the reaction Ti(N(CH3)2)3(NH2)(Cp)* → Ti(HN(CH3)2)(N(CH3)2)2Cp(NH)* on N/Ti-terminated TiN(100) by r2SCAN+rVV10//rev-vdW-DF2 (remark: this method puts whole depositions too far uphill) -> reaction energy (each species adsorbed separately) -0.93 eV
CH3CCH on the Si-terminated C49-TiSi2(021) surface (a < c < b) by detailed balance with unit sticking on r2SCAN+rVV10//rev-vdW-DF2 (remark: the same calculation in rev-vdW-DF2 missed its lab check on binding energies) -> log10 of the desorption rate constant in s⁻¹ (200 °C) -7.2, log10 of the desorption rate constant in s⁻¹ (300 °C) -2.9, log10 of the desorption rate constant in s⁻¹ (400 °C) 0.2
a-SiO2 slab with 4.1 surface OH per nm², bis(ethylbenzene)molybdenum adsorbed, at a gas pressure of 10 Pa, in a 1.45 nm² simulation cell by transition-state theory on r2SCAN+rVV10 (remark: not checked against measurements; one patch of a glass that a learned potential made; the slab has a lower form) -> log10 of the equilibrium fractional coverage by the intact molecule, ignoring reactions (250 °C) -3.7
gas-phase dissociation TeEtCl → TeEt + Cl by CCSD(T)//ωB97X-D3(BJ) (remark: not checked against measurements) -> bond dissociation energy at 0 K 2.64 eV
gallium arsenide GaAs [F-43m], Sn solute atom at an As lattice site, coherent TB on (111),, rotation twin, charge state -1, relative to the same bulk site on the lower-energy side of the polar boundary by r2SCAN (VASP) (remark: not checked against measurements; uncertain by about 0.005 eV from the potential step across the fault) -> site energy (1.2 Å from the fault's middle towards the cation face, in hexagonal stacking) -0.013 eV, site energy (2.1 Å from the fault's middle towards the anion face, in cubic stacking) -0.001 eV, site energy (4.5 Å from the fault's middle towards the cation face, in cubic stacking) 0.000 eV, site energy (5.3 Å from the fault's middle towards the anion face, in cubic stacking) -0.001 eV
gas-phase reaction Ir(EtCp)(chd) → Ir(chd) + EtCp, chd: 1,3-cyclohexadiene by a collision-limit estimate on PBE0-D3(BJ) (remark: not checked against measurements) -> log10 of an upper bound on the high-pressure rate constant in s⁻¹ (200 °C) -35.8, log10 of an upper bound on the high-pressure rate constant in s⁻¹ (300 °C) -25.8, log10 of an upper bound on the high-pressure rate constant in s⁻¹ (400 °C) -18.8
Si nitride Si-N scission by H2SO4 (Si(NH2)3-NH2 cluster, aqueous phase), associative reaction path, 1 M etchant as a preformed complex, 3 added explicit waters by ωB97M-V/C-PCM//B3LYP-D4 (remark: this method missed its lab check; ωB97M-V's Si-N barriers are far below those from measured etch rates) -> Gibbs energy barrier at 25 °C (largest rise from the reactants or any minimum reached first, even off the path) 37.5 kJ/mol, log10 of the Eyring rate per bond in s⁻¹ (25 °C, 1 mol/L of preassociated etchant) 6.2
gas-phase reaction TeEt2 + H2O → TeEt(OH) + C2H6 by r2SCAN-D4//PBE0-D3(BJ) (remark: not checked against measurements; the barrier from the reactants' complex may be much higher) -> activation enthalpy at 298 K (one step, from separated reactants) 234.1 kJ/mol